| compound | symmetry | theory | spin Hall conductivity in r2SCAN with the spin along its own flow [ħ/e S/cm] | spin Hall conductivity in r2SCAN [ħ/e S/cm] |
|---|---|---|---|---|
| keithconnite (Pd₂₀Te₇) | - | r2SCAN, intrinsic part, bands filled at 300 K | 188 | 463 |
| RhTh3Te2 | C2/m | r2SCAN, intrinsic part, bands filled at 300 K | 79 | -160 |